r²SCAN+rVV10 predicts that CaSbAs2 [P-1] has a volume of 25 Å³ per atom.
r²SCAN+rVV10 gives V$_2$Te$_3$ [#12] (spin polarization neglected) a volume of 24 Å³ per atom.